Simulation summary

BaPbTi2O6 (P4mm) (1 + 1 superlattice) was studied in DD-PBE0, where its calculated band gap equals 3.10 eV.

ordered Al$_{0.5}$Ga$_{0.5}$N (P3m1) (3 + 3 superlattice) was studied in HSE06, where its calculated band gap equals 4.00 eV.

La$_6$LuYO$_2$ (P4/mmm) (1 + 1 superlattice) was studied in TASK, where its calculated band gap equals 0.00 eV.

A sheet of SiS$_2$ (two layers, parallel, S over S) was studied in r2SCAN+D3(BJ), where its calculated band gap equals 1.71 eV.

Ni4In3Sn3 (P2/c) (2 + 2 superlattice) was studied in HSE06, where its calculated band gap equals 0.00 eV.

Within HSEsol, HfCrCN (I$\bar{4}$m2) (1 + 1 superlattice) is found to have a calculated band gap of 0.00 eV.

PdZrHfMg (P4mm) was studied in r2SCAN, where its calculated band gap equals 0.00 eV.

Within HSE06, ordered Mg$_{0.5}$Cd$_{0.5}$Te (P$\bar{6}$m2) (2 + 2 superlattice) is found to have a calculated band gap of 0.46 eV.

PtPdZrGe$_2$ (I$\bar{4}$m2) was studied in LDA, where its calculated band gap equals 0.00 eV.

BaSrSn<sub>2</sub>N<sub>4</sub> (#17) (2 + 2 superlattice) was studied in r2SCANh, where its calculated band gap equals 2.44 eV.

Zn$_2$SnPbPBi$_2$Sb (P1) (2 + 2 superlattice) was studied in HSE06, where its calculated band gap equals 0.00 eV.

Within AM05, ordered Cd$_{0.5}$Hg$_{0.5}$Te (P4/nmm) (2 + 2 superlattice) is found to have a calculated band gap of 0.00 eV.

Within PBEsol, Cu$_2$KRbC$_4$ (Pmmm) (2 + 2 superlattice) is found to have a calculated band gap of 1.75 eV.

Within optPBE-vdW, WCr2 (Fd-3m) is found to have a calculated band gap of 0.00 eV.

FeMoV$_6$ (Pm$\bar{3}$) was studied in HSE06, where its calculated band gap equals 0.00 eV.

SnZrO$_4$ (Pmmn) (2 + 2 superlattice) was studied in RS-DDH, where its calculated band gap equals 3.82 eV.